First-principles data

amorphous Si3N4 with 4.3 NH2 and 4.3 NH per nm², 1,2-ethanedithiol adsorbed, 1.16 nm² cell, gas at 10 Pa by transition-state theory on ωB97M-V//r²SCAN+rVV10 (remark: not checked against measurements; one patch of a glass that a learned potential made; the slab has a lower form) -> log10 of the equilibrium fractional coverage by the intact molecule at 250 °C, ignoring reactions -5.3
methyl-functionalized amorphous SiO2 (model of SiOCH) with 2.8 Si-CH3/nm² and 1.4 OH/nm², SiH2I2 adsorbed, 1.45 nm² cell, gas at 10 Pa by transition-state theory on rev-vdW-DF2//r²SCAN+rVV10 (remark: not checked against measurements; one patch of a glass that a learned potential made; the slab may have a lower form) -> log10 of the equilibrium fractional coverage by the intact molecule at 250 °C, ignoring reactions -8.6
a-MoO3 surface (4.1 OH nm⁻²) representing the native oxide of molybdenum, MoO2Cl2 adsorbed on a full inhibitor layer of butylphosphonic acid (bound by BuPO3H2 + OH* → PC4H10O3* + H2O; 3.4 per nm²), less one molecule per cell,, 1.46 nm² cell, gas at 10 Pa by transition-state theory on rev-vdW-DF2//r²SCAN+rVV10 (remark: not checked against measurements; one patch of a glass that a learned potential made; the reference layer relaxed to a lower form; with estimated vibrations) -> log10 of the equilibrium fractional coverage by the intact molecule at 400 °C, ignoring reactions -10.0
bare ruthenium(0001), HfI4 adsorbed on a full inhibitor layer of ethanol (bound by EtOH → C2H5O* + ½ H2; 5.7 per nm²), 1.57 nm² cell, gas at 10 Pa by transition-state theory on r²SCAN+rVV10 (remark: not checked against measurements; it binds more strongly between the inhibitors; rates may be too high at low temperature; with estimated vibrations) -> log10 of the equilibrium fractional coverage by the intact molecule at 250 °C, ignoring reactions -9.4
amorphous TiO2 film surface with an areal OH density of 4.1/nm², tetrakis(dimethylamido)molybdenum adsorbed, 1.46 nm² cell, gas at 10 Pa by transition-state theory on rev-vdW-DF2//r²SCAN+rVV10 (remark: not checked against measurements; an electron probably moves on adsorption; one patch of a glass that a learned potential made) -> log10 of the equilibrium fractional coverage by the intact molecule at 250 °C, ignoring reactions -0.8
amorphous Al2O3 with 7.2 OH per nm², MoO2Cl2 adsorbed on a full inhibitor layer of CF3COOH (bound by CF3COOH + OH* → C2O2F3* + H2O; 3.6 per nm²), 1.11 nm² cell, gas at 10 Pa by transition-state theory on HSE06-D3(BJ)//r²SCAN+rVV10 (remark: not checked against measurements; one patch of a glass that a learned potential made; the slab has a lower form; with estimated vibrations) -> log10 of the equilibrium fractional coverage by the intact molecule at 400 °C, ignoring reactions -8.4
clean TiN(100), tricarbonyl(trimethylenemethane)ruthenium adsorbed on a full inhibitor layer of trichloro(propyl)silane (bound by Si(nPr)Cl3 → SiC3H7Cl2* + Cl*; 1.7 per nm²), 1.78 nm² cell, gas at 10 Pa by transition-state theory on optB88-vdW//r²SCAN+rVV10 (remark: not checked against measurements; with estimated vibrations) -> log10 of the equilibrium fractional coverage by the intact molecule at 250 °C, ignoring reactions -3.6
bare Mo(110), MoCl5 adsorbed on a full inhibitor layer of butanoic acid (bound by nPrCOOH → C4H7O* + O* + ½ H2; 3.9 per nm²), 1.54 nm² cell, gas at 10 Pa by transition-state theory on rev-vdW-DF2//r²SCAN+rVV10 (remark: not checked against measurements; the adsorbed precursor is ionized, so this holds only at about one per cell; with estimated vibrations) -> log10 of the equilibrium fractional coverage by the intact molecule at 400 °C, ignoring reactions -6.3
bare tungsten(110), H2O adsorbed on a full inhibitor layer of 3-hexyne (bound by hexyne → C6H9* + ½ H2; 3.4 per nm²), 1.48 nm² cell, gas at 10 Pa by transition-state theory on r²SCAN+rVV10 (remark: this method missed its lab check on layers' densities and losses) -> log10 of the equilibrium fractional coverage by the intact molecule at 250 °C, ignoring reactions -8.7
bare copper(111), tetrakis(tert-butoxo)hafnium adsorbed, 1.48 nm² cell, gas at 10 Pa by transition-state theory on rev-vdW-DF2//r²SCAN+rVV10 (remark: this method missed its lab check on desorption) -> log10 of the equilibrium fractional coverage by the intact molecule at 250 °C, ignoring reactions -9.7
amorphous HfO2 film surface with an areal OH density of 6.7/nm², HfCl4 adsorbed on a full inhibitor layer of 2,2,6,6-tetramethyl-3,5-heptanedione (enol) (bound by Hthd + OH* → C11H19O2* + H2O; 1.7 per nm²), less one molecule per cell,, 1.19 nm² cell, gas at 10 Pa by transition-state theory on HSE06-D3(BJ)//r²SCAN+rVV10 (remark: not checked against measurements; one patch of a glass that a learned potential made; with estimated vibrations) -> log10 of the equilibrium fractional coverage by the intact molecule at 250 °C, ignoring reactions 0.0
clean C54-TiSi2(001), tetrakis(dimethylamido)hafnium adsorbed on a full inhibitor layer of butanal (bound by butanal → C4H7O* + H*; 3.8 per nm²), less one molecule per cell,, 1.57 nm² cell, gas at 10 Pa by transition-state theory on optB88-vdW//r²SCAN+rVV10 (remark: not checked against measurements; the inhibitors move aside, over an unknown barrier; the slab has a lower form; with estimated vibrations) -> log10 of the equilibrium fractional coverage by the intact molecule at 250 °C, ignoring reactions -2.5
amorphous Ta2O5 film surface with an areal OH density of 4.7/nm², tricarbonyl(trimethylenemethane)ruthenium adsorbed on a full inhibitor layer of trimethoxy(propyl)silane (bound by Si(nPr)(OMe)3 + H* → SiC5H13O2* + CH4O; 1.6 per nm²), 1.27 nm² cell, gas at 10 Pa by transition-state theory on HSE06-D3(BJ)//r²SCAN+rVV10 (remark: not checked against measurements; one patch of a glass that a learned potential made; the slab has a lower form; with estimated vibrations) -> log10 of the equilibrium fractional coverage by the intact molecule at 250 °C, ignoring reactions -7.3
H-terminated Si(100)-(2×1), one H per surface dimer atom, HfI4 adsorbed, 1.18 nm² cell, gas at 10 Pa by transition-state theory on rev-vdW-DF2//r²SCAN+rVV10 (remark: not checked against measurements) -> log10 of the equilibrium fractional coverage by the intact molecule at 250 °C, ignoring reactions -10.1
amorphous Si2N2O (1.7 NH2/nm², 3.4 OH/nm², 3.4 NH/nm²), SiH3Cl adsorbed, 1.18 nm² cell, gas at 10 Pa by transition-state theory on optB88-vdW//r²SCAN+rVV10 (remark: not checked against measurements; one patch of a glass that a learned potential made; the slab has a lower form) -> log10 of the equilibrium fractional coverage by the intact molecule at 250 °C, ignoring reactions -7.6
bare Co(0001), tricarbonyl(trimethylenemethane)ruthenium adsorbed on a full inhibitor layer of aniline (bound by aniline → C6H6N* + ½ H2; 2.0 per nm²), less one molecule per cell,, 1.47 nm² cell, gas at 10 Pa by transition-state theory on r²SCAN+rVV10 (remark: not checked against measurements; with estimated vibrations) -> log10 of the equilibrium fractional coverage by the intact molecule at 250 °C, ignoring reactions -7.4